Simulation summary

* Co at the Rh(111)/β-Si3N4(0001) coincidence interface, one solute atom per 1.56 nm², matched at 25:3 surface cells, rotated by 30°, Si3N4 strained by 2% and 2%: DFT-r2SCAN (remark: not checked against measurements; an idealized interface, with no sites tried inside the Si3N4; the host has moments that may be an artifact; includes a transfer of charge that parted faces wouldn't have) free-surface segregation energy of a solute from a substitutional site in bulk Rh to the Si3N4 fracture surface (negative if bound) 0.21 eV
* S at the coincidence interface of Rh(111) with TiN(001), one solute atom per 1.00 nm², matched at 16:11 surface cells, rotated by 4.3°, TiN strained by 2.4% and -0.8%: DFT-r2SCAN (remark: not checked against measurements; an idealized interface, with no sites tried inside the TiN; the host has moments that may be an artifact) free-surface segregation energy of a solute from a substitutional site in bulk Rh to the TiN fracture surface (negative if bound) -1.90 eV
* Zn at the Σ5 (210)[001] symmetric tilt grain boundary in fcc Rh, one solute atom per 0.81 nm²: DFT-r2SCAN (remark: not checked against measurements; the host has moments that may be an artifact) free-surface segregation energy, ΔE_seg^FS, relative to substitutional solute in bulk Rh, for the lowest-energy site on either fracture surface (negative = segregation favored) -0.92 eV
* Si at the coincidence interface of Rh(111) with bcc Ta(110), one solute atom per 0.75 nm², matched at 6:5 surface cells, rotated by 19.5°, Ta strained by -0.4% and -2.4%: DFT-r2SCAN (remark: not checked against measurements; an idealized interface, with no sites tried inside the Ta; the host has moments that may be an artifact; the conductor would break within itself first) free-surface segregation energy of a solute from a substitutional site in bulk Rh to the Rh fracture surface (negative if bound) -0.52 eV